Computed values

At the r2SCAN-D4//ωB97X-D3(BJ) level, the gas-phase dissociative electron attachment e⁻ + Ni(CO)(CNMe) → Ni(CO) + CNMe⁻ (as loosely held pieces) (CNMe: methyl isocyanide) (remark: not checked against measurements) shows a thermochemical threshold energy at 0 K of 2.45 eV.

At the CCSD(T)//ωB97X-D3(BJ) level, the gas-phase dissociative ionization e⁻ + PH2Et → PHEt⁺ (rearranged) + H + 2 e⁻ (remark: not checked against measurements) shows a thermochemical threshold energy at 0 K of 11.42 eV.

According to ωB97M-V//ωB97X-D3(BJ), the gas-phase dissociative electron attachment e⁻ + Ge(O)H2 → GeH2 + O⁻ (remark: not checked against measurements) has a thermochemical threshold energy at 0 K of 2.93 eV.

At the r2SCAN-D4//ωB97X-D3(BJ) level, the gas-phase dissociative electron attachment e⁻ + Nb(OEt)3 → Nb(OEt)2 + OEt⁻ (remark: not checked against measurements) shows a thermochemical threshold energy at 0 K of 2.30 eV.

According to CCSD(T)//ωB97X-D3(BJ), the appearance of H⁺ from gaseous AsH$_2$(SiH$_3$) under electron impact (co-products: AsH(SiH$_3$) + 2 e⁻) (remark: not checked against measurements) has a thermochemical threshold energy at 0 K of 16.70 eV.

At the B2GP-PLYP-D3(BJ)//ωB97X-D3(BJ) level, the gas-phase dissociative electron attachment e⁻ + Hmmp → mmp⁻ + H (parent molecule: 1-methoxy-2-methyl-2-propanol, mmp: 1-methoxy-2-methyl-2-propoxyl radical) (remark: not checked against measurements) shows a thermochemical threshold energy at 0 K of 2.49 eV.

At the PBE0-D3(BJ)//ωB97X-D3(BJ) level, the gas-phase dissociative electron attachment e⁻ + SiMe2(NMe2) → SiMe(NMe2) + CH3⁻ (remark: not checked against measurements) shows a thermochemical threshold energy at 0 K of 2.24 eV.

According to r2SCAN-D4//ωB97X-D3(BJ), the gas-phase EI fragmentation CrO$_3$ + e⁻ → [CrO$_2$]⁺ + O + 2e⁻ (remark: not checked against measurements) has a thermochemical threshold energy at 0 K of 14.51 eV.